GaSiSbSe (space group R3m) by r²SCAN+rVV10 => volume 26.6 Å³/atom